Calculated properties

According to r²SCAN+U, Li2CuCo2O6 (C2/m) has a total magnetic moment per atom of 0.0 μB/atom.
At the r2SCAN level, PaRuZn2 (P21/m, #11) shows a real part of the dielectric function at 633 nm of 4.1 and a dielectric loss factor ε″ at 633 nm wavelength of 28.
According to r2SCAN, CoCuZr (Cmcm, #63) has a stiffness coefficient c44 of 46.3 GPa, a stiffness coefficient c55 of 101 GPa and a stiffness coefficient c66 of 60.2 GPa.
According to r2SCAN, Al3Au5Ca2 (Cmc21, #36) has a 5d orbital population per Au atom (occupied states) of 9.7, an occupied Au 5d band center relative to the Fermi level of -5.10 eV, a 3p orbital population per Al atom (occupied states) of 2.5 and an occupied Al 3p band center relative to the Fermi level of -3.34 eV.